[GGA-PBEsol] cubic Rh (Fm-3m), [011]-oriented step edge on the (100) face, obtained from the unreconstructed stepped (11 -1 1) surface with single-layer steps and 14.7 Å terraces: E_step(unrelaxed) − E_step(relaxed) per step period = 53 meV, number of missing neighbors within 3.20 Å per step period, in excess of those of the terraces = 1, periodicity L along the step direction = 2.67 Å, ledge height = 1.89 Å
[GGA-PBEsol] NiSi2, [11-2]-oriented open step edge on the (111) face, fluorite structure, unreconstructed, terrace ending in a whole Si-Ni-Si layer, one layer high, from the vicinal (021) surface with terraces 3.8 Å wide, second lowest-energy edge termination in PBEsol at midway chemical potentials, whose least coordinated atom is Ni with 4 neighbours, with 1 fewer Si atom per period than the crystal and its terraces would have: E_step(unrelaxed) − E_step(relaxed) per step period = 414 meV, number of missing neighbors within 2.80 Å per step period, in excess of those of the terraces = 4, periodicity L along the step direction = 6.60 Å, ledge height = 3.11 Å
[GGA-PBEsol] cubic NiAl (Pm-3m), [001]-oriented step edge on the (110) face, unreconstructed single-layer step, vicinal (320) surface, terrace width 10.1 Å, second most stable edge termination in PBEsol at mid-range chemical potentials, lowest-coordinated atom Ni (CN 8), deficit of 0.5 Al atoms per period relative to bulk and terraces: E_step(unrelaxed) − E_step(relaxed) per step period = 45 meV, number of missing neighbors within 2.98 Å per step period, in excess of those of the terraces = 2, periodicity L along the step direction = 2.86 Å, ledge height = 2.02 Å
[GGA-PBEsol] cubic RuAl (Pm-3m), [1-10]-oriented step edge on the (110) face, unreconstructed single-layer step, vicinal (2 2 -1) surface, terrace width 6.0 Å, second most stable edge termination in PBEsol at mid-range chemical potentials, lowest-coordinated atom Ru (CN 7), deficit of 0.5 Al atoms per period relative to bulk and terraces: E_step(unrelaxed) − E_step(relaxed) per step period = 284 meV, number of missing neighbors within 3.09 Å per step period, in excess of those of the terraces = 4, periodicity L along the step direction = 4.21 Å, ledge height = 2.11 Å
[GGA-PBEsol] WSi2, [001]-oriented step edge on the (110) face, C11b structure, unreconstructed, one layer high, from the vicinal (310) surface with terraces 4.5 Å wide: E_step(unrelaxed) − E_step(relaxed) per step period = 101 meV, number of missing neighbors within 3.13 Å per step period, in excess of those of the terraces = 6, periodicity L along the step direction = 7.82 Å, ledge height = 2.27 Å
[GGA-PBEsol] hexagonal Ru (P6_3/mmc), [0001]-oriented step edge on the (10-10) face, one-layer step derived from non-reconstructed vicinal (4-1-30), 9.4 Å terraces capped by a narrowly spaced plane pair, second most energetically favorable edge termination at the PBEsol level, its lowest-coordination site being Ru with 5 nearest neighbors: E_step(unrelaxed) − E_step(relaxed) per step period = 373 meV, number of missing neighbors within 3.15 Å per step period, in excess of those of the terraces = 5, periodicity L along the step direction = 4.24 Å, ledge height = 2.33 Å
[GGA-PBEsol] cubic Cu (Fm-3m), [011]-oriented step edge on the (100) face, obtained from the unreconstructed stepped (3 -1 1) surface with single-layer steps and 3.8 Å terraces: E_step(unrelaxed) − E_step(relaxed) per step period = 28 meV, number of missing neighbors within 3.03 Å per step period, in excess of those of the terraces = 1, periodicity L along the step direction = 2.52 Å, ledge height = 1.78 Å
[GGA-PBEsol] cubic Ir (Fm-3m), [010]-oriented step edge on the (100) face, obtained from the unreconstructed stepped (701) surface with single-layer steps and 13.4 Å terraces: E_step(unrelaxed) − E_step(relaxed) per step period = 163 meV, number of missing neighbors within 3.25 Å per step period, in excess of those of the terraces = 2, periodicity L along the step direction = 3.84 Å, ledge height = 1.92 Å
[GGA-PBEsol] cubic Mo (Im-3m), step along the [01-1] direction, of the type produced by an offcut toward (111), on the (211)-oriented surface, obtained from the unreconstructed stepped (433) surface with single-layer steps and 6.3 Å terraces: E_step(unrelaxed) − E_step(relaxed) per step period = 139 meV, number of missing neighbors within 3.25 Å per step period, in excess of those of the terraces = 1.33, periodicity L along the step direction = 4.42 Å, ledge height = 1.28 Å
[GGA-PBEsol] cubic TiN (Fm-3m), open step edge running parallel to [11-2] on N-terminated (111) terraces, unreconstructed one-layer steps separated by 4.5 Å terraces on vicinal (153), minimum-energy edge termination in PBEsol with chemical potentials halfway between their limits, edge atom with fewest neighbors is N with 3, 1 fewer N per repeat length than bulk and terraces account for: E_step(unrelaxed) − E_step(relaxed) per step period = -2360 meV, number of missing neighbors within 2.53 Å per step period, in excess of those of the terraces = 0.0, periodicity L along the step direction = 5.16 Å, ledge height = 2.43 Å